bare amorphous HfO$_2$ surface, MoO2Cl2 adsorbed on a full inhibitor layer of aniline (bound by aniline → C6H6N* + H*; 1.7 per nm²), less one molecule per cell,, 1.19 nm² periodic slab model; r2SCAN+rVV10 (remark: not checked against measurements; one patch of a glass that a learned potential made; the reference layer relaxed to a lower form); molecular adsorption energy (negative if bound) -2.24 eV
bare TiN(100) slab, reaction [C4H9S]* + TiBr4 → Br* + [C4H9S]TiBr3 at a full inhibitor layer of butanethiol (bound by BuSH → C4H9S* + ½ H2; 5.6 per nm²), 1.78 nm² periodic slab model; r2SCAN+rVV10 (remark: not checked against measurements; a higher saddle may lie on the way; from a constrained structure, not a true saddle; the reference layer relaxed to a lower form; the top may be a constrained point on the way into the layer); E$_{TS}$ relative to the separated reactants 2.31 eV
amorphous SiO2 with 4.1 OH per nm², carrying the product of O-H* + Ru(acac)2(CO)2 → O-Ru(acac)(CO)2* + Hacac, H2 adsorbed, 1.45 nm² periodic slab model; transition-state theory on r2SCAN+rVV10 (remark: not checked against measurements; one patch of a glass that a learned potential made; the precursor's own reaction is doubtful; the slab has a lower form); Arrhenius activation energy of molecular desorption at 250 °C 0.67 eV; log10 of the pre-exponential for desorption of the adsorbed molecule without reaction, in s⁻¹, at 250 °C 15.5; log10(k$_{des}$/s⁻¹) for molecular desorption at 150 °C 7.5; log10(k$_{des}$/s⁻¹) for molecular desorption at 250 °C 9.0; log10(k$_{des}$/s⁻¹) for molecular desorption at 350 °C 10.0; log10(k$_{des}$/s⁻¹) for molecular desorption at 450 °C 10.8
bare Cu(110) slab, tricarbonyl(trimethylenemethane)ruthenium adsorbed on a full inhibitor layer of aniline (bound by aniline → C6H6N* + ½ H2; 3.7 per nm²), less one molecule per cell,, 1.08 nm² periodic slab model; transition-state theory on r2SCAN+rVV10 (remark: not checked against measurements; with estimated vibrations); Arrhenius activation energy of molecular desorption at 250 °C 0.69 eV; log10 of the pre-exponential for desorption of the adsorbed molecule without reaction, in s⁻¹, at 250 °C 17.6; log10(k$_{des}$/s⁻¹) for molecular desorption at 150 °C 9.3; log10(k$_{des}$/s⁻¹) for molecular desorption at 250 °C 10.9; log10(k$_{des}$/s⁻¹) for molecular desorption at 350 °C 12.0
bare Ru(0001) slab, reaction Si(OH)(OtBu)3 → C12H27O4Si* + H* (by O-H scission; Si(OH)(OtBu)3 = tris(tert-butoxy)(hydroxy)silane) at a full inhibitor layer of butanethiol (bound by BuSH → C4H9S* + ½ H2; 5.7 per nm²), 1.57 nm² periodic slab model; optB88-vdW//r2SCAN+rVV10 (remark: not checked against measurements; a surface atom is drawn up, over an unknown barrier; from a constrained structure, not a true saddle); E$_{TS}$ relative to the separated reactants 6.19 eV; ΔE‡ (from the adsorbed state) 7.17 eV; inhibitor-induced shift in transition-state energy (inhibited minus uninhibited surface, each at its best site) 7.28 eV
bare W(110), reaction HfCp(NMe2)3 → C11H22HfN3* + H* (by C-H scission; HfCp(NMe2)3 = (cyclopentadienyl)tris(dimethylamido)hafnium) at a full inhibitor layer of benzenethiol (bound by PhSH → C6H5S* + ½ H2; 2.0 per nm²), less one molecule per cell,, 1.48 nm² cell; r2SCAN+rVV10; Bader atomic charge of the W atom taking part in the reaction, at the transition state 0.33 e; Bader atomic charge of the C atom taking part in the reaction, at the transition state -0.55 e; Bader atomic charge of the H atom taking part in the reaction, at the transition state -0.17 e